Calculations on an In atom (bonded to 3 C, and to O of the surface) of intact adsorbed InMe3 on bare monoclinic HfO2(001) (coverage 0.95 per nm²) with r²SCAN ΔSCF on r²SCAN+rVV10 geometries (remark: not checked against measurements; the surface is metastable, as it has a lower form) yield an In 3d5/2 core-level shift vs. In bonded to 3 C in gas-phase TMIn of -0.29 eV, an In 3d5/2 initial-state shift vs. In bonded to 3 C in gas-phase InMe3 of 0.86 eV and a screening contribution to the In 3d5/2 binding-energy shift relative to gas-phase TMIn (In bonded to 3 C) of -1.15 eV.